Calculated properties

At the PET-OMat-S (machine-learned potential) level, a neutral B vacancy (V_B) in Ga₄BAs₅ (space group R3m, No. 160) (40-site supercell, all Δμ = 0 relative to the elemental phases) shows a formation energy of 0.08 eV.
At the OFR2 level, a neutral Sb vacancy in Rh2Sb (space group Pnma) (24-atom cell, Rh-rich) (remark: doubtful: it includes the strain energy of another functional's geometry) shows a formation energy of 2.61 eV.
According to HSE06, a neutral N vacancy (site 1 of 2) in Hf7TiC6N2 (space group Cm) (32-atom cell, from the pure elements) (remark: doubtful: it includes the strain energy of another functional's geometry) has a formation energy of 3.55 eV.
At the r²SCAN level, a neutral vanadium vacancy (Vac_V) in VAu (space group P4/nmm, No. 129) (V-rich case, periodic cell with 32 atoms) shows a formation energy of 1.32 eV.
At the r2SCAN+D3(BJ) level, a neutral single vacancy (V_P) (site 3 of 4) in P (space group Amm2, No. 38) (24-site supercell, all Δμ = 0 relative to the elemental phases) shows a formation energy of 1.92 eV.
At the PBEsol level, a neutral Ga vacancy (V_Ga) (site 2 of 4) in Ga₄AlAsSb₄ (space group Cm, No. 8) (30-site supercell, all Δμ = 0 relative to the elemental phases) shows a formation energy of 2.27 eV.
According to r²SCAN, a neutral Si vacancy (V_Si) (site 2 of 4) in Sn₂Si₂Ge₃ (space group P1, No. 1) (42-site supercell, all Δμ = 0 relative to the elemental phases) (remark: doubtful: it includes the strain energy of another functional's geometry) has a formation energy of 1.71 eV.
According to r2SCAN+SOC, a neutral Pt vacancy (V_Pt) (site 2 of 4) in Ca₂ScPt₇P₃ (space group I-4m2, No. 119) (26-site supercell, all Δμ = 0 relative to the elemental phases) (remark: doubtful: it includes the strain energy of another functional's geometry) has a formation energy of 1.71 eV.
According to r²SCAN, a neutral P vacancy (V_P) (site 1 of 2) in Ga₂PAs (space group Pmc2₁, No. 26) (32-site supercell, all Δμ = 0 relative to the elemental phases) has a formation energy of 3.56 eV.
At the PET-OMAD-S (machine-learned potential) level, neutral Cu in an interstitial position (Cuᵢ) in ScInN₂ (space group P1, No. 1) (24-site supercell, all Δμ = 0 relative to the elemental phases) shows a formation energy of 2.13 eV.
At the LDA level, a neutral Rh vacancy (V_Rh) in RhCu₅ (space group R32, No. 155) (Cu-rich case, periodic cell with 24 atoms) (remark: doubtful: it includes the strain energy of another functional's geometry) shows a formation energy of 1.68 eV.
At the r²SCAN level, a neutral Pt vacancy (V_Pt) in MgPt₂Ga (space group P4/mmm, No. 123) (32-site supercell, all Δμ = 0 relative to the elemental phases) shows a formation energy of 1.76 eV.
At the r²SCAN level, a neutral Ru self-interstitial (Ruᵢ) in KRuTeO₆ (space group P312, No. 149) (27-site supercell, all Δμ = 0 relative to the elemental phases) (remark: not the ground state) shows a formation energy of -0.53 eV.
According to PET-OMAD-S (machine-learned potential), neutral Ca on the Y site (Ca_Y) in CaYPd₆ (space group P-6m2, No. 187) (48-site supercell, all Δμ = 0 relative to the elemental phases) has a formation energy of 1.61 eV.
According to MACE-MPA-0 (machine-learned potential), a neutral O interstitial in NaCuS (space group P63/mmc) (24-atom cell, from the pure elements) has a formation energy of -0.79 eV.
At the r²SCAN level, a neutral K vacancy (14-fold site) in K2Li2SSe (space group P4mm) (24-atom cell, from the pure elements) shows a formation energy of 3.01 eV.
At the rSCAN level, a neutral Ne interstitial in ScAsO3 (space group R3m) (35-atom cell, from the pure elements) (remark: doubtful: it includes the strain energy of another functional's geometry) shows a formation energy of 0.72 eV.
According to PBEsol+D3, neutral Xe in an interstitial position (Xeᵢ) in Cs₂GeSe₄ (space group P-1, No. 2) (28-site supercell, all Δμ = 0 relative to the elemental phases) (remark: doubtful: it includes the strain energy of another functional's geometry) has a formation energy of 0.82 eV.
According to PBEsol, a neutral C vacancy (V_C) (4-fold site) in WSiC₂ (space group R3m, No. 160) (28-site supercell, all Δμ = 0 relative to the elemental phases) has a formation energy of 0.26 eV.
At the rVV10 level, a neutral Ta self-interstitial (Taᵢ) in TaNb₂WSe₈ (space group Pmm2, No. 25) (24-site supercell, all Δμ = 0 relative to the elemental phases) shows a formation energy of 0.12 eV.
At the r²SCAN level, a neutral Ga vacancy (site 1 of 3) in La4Ga3Sn (space group Pmm2) (32-atom cell, from the pure elements) shows a formation energy of 2.36 eV.
At the PBEsol level, a neutral Ti vacancy (Vac_Ti) (14-fold site) in Ti₆V₇ (space group R-3m, No. 166) (V-rich case, periodic cell with 52 atoms) shows a formation energy of 2.21 eV.
According to r²SCAN, a neutral Al vacancy (V_Al) (site 4 of 4) in Sc₂GaAl₅N₈ (space group Cm, No. 8) (64-site supercell, all Δμ = 0 relative to the elemental phases) has a formation energy of 9.02 eV.
According to BEEF-vdW, a neutral Ta vacancy (site 1 of 3) in HfTa5C6 (space group P4/mmm) (48-atom cell, from the pure elements) (remark: doubtful: it includes the strain energy of another functional's geometry) has a formation energy of 3.92 eV.
According to optB88-vdW, a neutral Pd vacancy (V_Pd) (next to 3 Ag, 6 Pd and 5 Sc) in Sc₃Pd₄Ag (space group R-3m, No. 166) (32-site supercell, all Δμ = 0 relative to the elemental phases) (remark: doubtful: it includes the strain energy of another functional's geometry) has a formation energy of 1.52 eV.
According to r2SCAN+D3(BJ)-ATM+SOC, a neutral Al vacancy (V_Al) (site 1 of 6) in WAl₃ (space group C2/m, No. 12) (W-rich case, periodic cell with 32 atoms) (remark: doubtful: it includes the strain energy of another functional's geometry) has a formation energy of 2.33 eV.
According to r²SCAN, a neutral Ac vacancy (V_Ac) in AcOH (space group R-3m, No. 166) (24-site supercell, all Δμ = 0 relative to the elemental phases) has a formation energy of 12.60 eV.
At the LDA level, neutral In on the Al site (In_Al) (site 1 of 4) in In₂Al₄N₃P₃ (space group P1, No. 1) (24-site supercell, all Δμ = 0 relative to the elemental phases) (remark: doubtful: it includes the strain energy of another functional's geometry) shows a formation energy of 2.10 eV.
At the MS1 level, neutral La on the Zr site (La_Zr) in LaZr₂CrN₄ (space group P2₁/m, No. 11) (32-site supercell, all Δμ = 0 relative to the elemental phases) (remark: doubtful: it includes the strain energy of another functional's geometry) shows a formation energy of 1.42 eV.
According to r2SCAN+rVV10, a neutral Si vacancy (V_Si) (site 2 of 5) in Ge₂Si₉C (space group Cm, No. 8) (48-site supercell, all Δμ = 0 relative to the elemental phases) (remark: doubtful) has a formation energy of 2.52 eV.
According to r²SCAN, neutral H in an interstitial position (Hᵢ) in rhombohedral ScF₃ (space group R-3c, No. 167) (Sc-rich case, periodic cell with 32 atoms) (remark: doubtful: it includes the strain energy of another functional's geometry) has a formation energy of 2.28 eV.
According to HSE06, a neutral W vacancy (site 3 of 3) in NbW3Se6Te2 (space group Pm) (24-atom cell, from the pure elements) (remark: doubtful: it includes the strain energy of another functional's geometry) has a formation energy of 4.08 eV.